compound	space group	case	method	remark	result
monoclinic gallium oxide	-	vacancy–C complex (VO–CO), O sites: CN = 4 to Ga, d_avg = 2.01 Å, and CN = 3 to Ga, d_avg = 1.87 Å, M = 1 μB (q = +3), 0 μB (q = +2)	DFT-HSE06	one charge is never the lowest (negative U); the pair isn't bound at some charges; such energies were too low in their lab check	vertical transition energy for radiative electron capture, initial charge state +3 1.78 eV
zinc blende gallium arsenide	F-43m	N interstitial defect (N_{i}), net spin moment: 0 μB for charge +1, 1 μB for charge 0, metastable defect configuration for charge +1	r2SCAN + one-dimensional multiphonon theory with HSE06 coupling	one charge would lose its carrier to a band; such values missed their lab check badly, and real capture can be far faster	hole-capture cross section of the 0 charge state at 300 K, direct multiphonon process 2.8e-17 cm²
NbB2	P6/mmm	Si migration by the vacancy mechanism, on Nb's site, paired with a vacancy of Nb	DFT-r2SCAN	a structure wasn't relaxed in its final electronic state	Q_Bader(Si), lowest-energy state 1.57 e; μ(Si) in the lowest-energy state 0.35 μ_B; relaxation volume in the lowest-energy state -4.1 Å³; minimum Si-B distance in the ground state 2.07 Å
amorphous In-Ga-Zn oxide (In:Ga:Zn = 1:4:1)	-	O atom (of a hydroxyl; neighbours Ga at 1.91 Å (which has 4 O), Ga at 1.93 Å (5 O); H at 0.983 Å; 0.98 Å from the defect) at interstitial H (charge +1; as a hydroxyl; nearest metals Ga at 2.4 Å, Ga at 2.4 Å, Ga at 2.8 Å, Zn at 2.9 Å and Ga at 3.0 Å), 1 eV broadening, energy scale calibrated to ZnO's measured peak	r2SCAN with half a core hole	not checked against measurements; a learned potential made the glass	peak photoabsorption cross section in the single-peaked O K-edge spectrum 1.56 Mb
monoclinic zirconia	-	Os substitutional on Zr (OsZr), charge -2, atom: O with 3 Zr at 2.07 to 2.13 Å, 2.9 Å from the defect	PBEsol ΔSCF on r2SCAN geometries	such values missed their lab check	O 1s core-level shift relative to the same site in the perfect crystal -0.92 eV; O 1s BE shift referenced to the mean over O sites in the pristine host -0.70 eV
Al3Ru surface alloy on Al(111), confined to the top layer	-	-	RPBE	the added element's arrangement is assumed	work function φ 4.08 eV
hydrogen-terminated Ge(110) surface	-	reaction GeCl4(g) + H* → GeCl3* + HCl(g) (exchange with a surface group; the two bonds swap partners) at a surface Ge atom, surface cell area 1.36 nm²	rev-vdW-DF2//r2SCAN+rVV10	not checked against measurements	activation barrier relative to the adsorbed state 1.87 eV; TS energy vs. separated reactants 1.58 eV; reverse barrier from the adsorbed products 2.11 eV; overall barrier height, largest energy difference between any state and a later, higher one, counting desorption 1.87 eV
silicon dangling bond back-bonded to three N atoms with an O atom added, near the interface of Si3N4 on the polar faces of Al0.25Ga0.75N	-	N-face (000-1) Al0.25Ga0.75N/a-Si3N4 interface 2, 1.0 Å into the Si3N4	DFT-r2SCAN	one site in one model; shallow levels aren't counted; a lower structure may be missing; the passivant also bonds to other atoms; its rebonding leaves an atom further out short of a bond	stable defect charge at EF − EV = 0, with EV that of Al0.25Ga0.75N 1 e; stable charge state for the Fermi level at the Al0.25Ga0.75N conduction band minimum -1 e
gaseous AsH(OiPr)2	-	name: diisopropoxyarsine	r2SCAN-D4//ωB97X-D3(BJ)	not checked against measurements	vertical IP 9.05 eV; IE_ad 8.27 eV; adiabatic electron affinity (AEA) 0.26 eV; vertical detachment energy of the anion 2.05 eV
amorphous indium-gallium oxide (1:1 In:Ga)	-	In atom (with a share of the trapped electrons; neighbours O at 2.24, 2.25, 2.29, 2.31 and 2.61 Å; nearest metal Ga at 3.15 Å; 1.74 Å from the defect) at an O vacancy (charge 0; the missing O was bonded to 3 In and 1 Ga; nearest metals In at 1.7 Å, In at 2.0 Å, In at 2.4 Å, Ga at 2.4 Å and Ga at 3.4 Å)	DFT-r2SCAN	not checked against measurements; a learned potential made the glass; with the core hole its sign may differ	initial-state In 1s binding energy relative to the average for indium in the defect-free film 0.29 eV; initial-state contribution to the In 1s binding energy shift, referenced to the same atom with no defect present 0.09 eV
single bismuth adatom at a close-packed step of Ta(110)	-	-	transition-state theory on r2SCAN+rVV10 with PBEsol's prefactor	this method missed its lab check on barriers; the program warned about an electronic state; the slab's magnetism may be an artefact	hop-over (roll-over) step-descent rate per path at 25 °C 0.00090 s⁻¹; hop-over (roll-over) step-descent rate per path at 100 °C 1.0 s⁻¹; hop-over (roll-over) step-descent rate per path at 250 °C 3100 s⁻¹; hop-over (roll-over) step-descent rate per path at 400 °C 260000 s⁻¹
alpha-alumina	-	H–F complex (H_{i}–F_{O}), net spin moment: 1 μB for charge -1, 0 μB for charge -2, metastable defect configuration for charge -1	DFT-HSE06	one charge is never the lowest (negative U); it has rearranged away from the named sites	mass-weighted lattice relaxation ΔQ between the -1 and -2 charge states 3.32 amu^½ Å; largest atomic displacement between the -1 and -2 charge states 0.45 Å